Simulation summary

RhNbSi [F-43m, No. 216]; DFT-r2SCAN; enthalpy of formation -0.74 eV atom⁻¹
ZrLa2BaO6 [R3, No. 146]; mBEEF; enthalpy of formation -3.61 eV atom⁻¹
AlTa2ZrC2 [P63mc, No. 186]; DFT (LDA) (remark: doubtful: it includes the strain energy of another functional's geometry); enthalpy of formation -0.68 eV atom⁻¹
RuTaAs [F-43m, No. 216]; DFT-r2SCAN; enthalpy of formation -0.52 eV atom⁻¹